Simulation summary

Crystal	Symmetry	Case	Method	Remark	Result
monoclinic intermetallic IrRh2Co3	Cm	[010]–[001] shear strain: +6.75%	PET-OMat-S (machine-learned potential)	-	energy relative to the unstrained cell 19.15 meV/atom; shear stress 7.041 GPa
tetragonal silica	I4/mmm	-1% axial strain in the [100] direction	PET-OMAD-S (machine-learned potential)	-	energy relative to the unstrained cell -0.003 meV/atom; uniaxial stress, positive in tension -0.007 GPa
cubic ordered InSb0.25P0.75	P-43m	+2.4% isotropic strain within the (001) plane	LAK	-	energy relative to the unstrained cell 7.933 meV/atom; mean in-plane stress, positive in tension 1.834 GPa
rhombohedral Mo2As2O	R-3m	+3% axial strain along [0001] at fixed cross-section	PET-MAD-S 1.6 (machine-learned potential)	-	energy relative to the unstrained cell 7.935 meV/atom; uniaxial stress, positive in tension 3.766 GPa
monoclinic ordered Sn0.125Si0.875	P21/m	+0.8% axial strain in the [001] direction	MACE-MPA-0 (machine-learned potential)	-	energy relative to the unstrained cell 0.533 meV/atom; uniaxial stress, positive in tension 0.972 GPa
tetragonal ordered MgS0.5Se0.5	P-4m2	-2% isotropic strain within the (001) plane	r2SCAN+rVV10	-	energy relative to the unstrained cell 3.210 meV/atom; mean in-plane stress, positive in tension -1.098 GPa
monoclinic intermetallic Au7Zn	P2/m	+0.75% axial strain in the [010] direction	MACE-MPA-0 (machine-learned potential)	-	energy relative to the unstrained cell 0.091 meV/atom; uniaxial stress, positive in tension 0.215 GPa
w-boron nitride	-	-0.75% isotropic strain within the (0001) plane	PBE	-	energy relative to the unstrained cell 2.233 meV/atom; mean in-plane stress, positive in tension -8.094 GPa
rhombohedral scandium	R-3m	+1% isotropic strain within the (0001) plane	PET-MAD-S 1.6 (machine-learned potential)	-	energy relative to the unstrained cell 1.692 meV/atom; mean in-plane stress, positive in tension 1.061 GPa
Pt2GeSi	P21/m	+0.5% biaxial strain in the (010) plane	PET-OMat-S (machine-learned potential)	-	energy relative to the unstrained cell 0.389 meV/atom; mean in-plane stress, positive in tension 0.736 GPa
monoclinic ZrHfCN	Pm	+1% axial strain in the [010] direction	PET-OMat-S (machine-learned potential)	-	energy relative to the unstrained cell 1.452 meV/atom; uniaxial stress, positive in tension 3.746 GPa
ilmenite-type LiNbO3	R-3	+1.2% biaxial strain in the (0001) plane	r2SCAN+D3(BJ)	-	energy relative to the unstrained cell 3.160 meV/atom; mean in-plane stress, positive in tension 3.868 GPa
PbSiGe6	Amm2	-0.8% uniaxial strain along [010]	PBEsol	-	energy relative to the unstrained cell 0.420 meV/atom; uniaxial stress, positive in tension -0.758 GPa
rhombohedral ordered In0.5Ga1.5O3	R3	+0.75% axial strain in the [0001] direction	PET-OMAD-S (machine-learned potential)	-	energy relative to the unstrained cell 0.439 meV/atom; uniaxial stress, positive in tension 1.792 GPa
monoclinic indium gallium aluminum nitride (In4GaAlN6)	Cm	+2% axial strain in the [001] direction	r2SCAN	doubtful: it includes the strain energy of another functional's geometry	energy relative to the unstrained cell 2.287 meV/atom
tetragonal barium titanium tin oxide (Ba2TiSnO6)	P4/mmm	+4.5% isotropic strain within the (001) plane	PBE	doubtful	energy relative to the unstrained cell 42.91 meV/atom